First-principles data

| Crystal | Space group | Case | Functional | Remark | Energy of substitution [eV] |
|---|---|---|---|---|---|
| Na2TlAs | P21/m | Li substituting for Na (next to 4 As, 5 Na and 3 Tl), 1 in 24 | PET-OMat-S (machine-learned potential) | - | -0.2 |
| Ni9Mn2Sb | #123 | Pb substituting for Sb, 1 in 4 | SevenNet-l3i5 (machine-learned potential) | - | 1.4 |
| Bi2O2Se | I4/mmm | S substituting for Se, 1 in 5 | r²SCAN | - | 0.0 |
| ZrHf4S8Te2 | #156 | As substituting for S (site 2 of 8), 1 in 24 | SCAN+rVV10 | doubtful: it includes the strain energy of another functional's geometry | 3.1 |
| AlGaIn2As4 | #156 | Mg substituting for In (site 1 of 2), 1 in 8 | PET-OMAD-S (machine-learned potential) | - | -0.1 |
| AlTlAg2S4 | #82 | In substituting for Al, 1 in 4 | r²SCAN | - | 1.4 |
| cubic perovskite BaMoO3 | Pm-3m | Se substituting for Mo, 1 in 8 | r2SCAN+D3(BJ) | doubtful: the cell's symmetry or starting geometry may have kept it from a lower structure | 6.2 |
| Al2Cu9Ge | #123 | Sb substituting for Ge, 1 in 4 | LDA | doubtful: it includes the strain energy of another functional's geometry | 0.7 |